Simulation summary

Hf2ZrSSe5 (#156), biaxially strained by +1.6% in the (0001) plane by PBE+D3(BJ) -> volume 24.5 Å³ per atom
Ga3PAs2 (#186), biaxially strained by -0.8% in the (10-10) plane by LAK -> mean electron effective mass 0.19 electron masses
WMoSe2Te2 (#187), biaxially strained by -1.2% in the (0001) plane by PBEsol0 (remark: doubtful: it includes the strain energy of another functional's geometry) -> energy relative to the unstrained cell 0.012 meV/atom
NaEuHfWO6 (#216) by DFT-PBEsol -> volume 12.7 Å³ per atom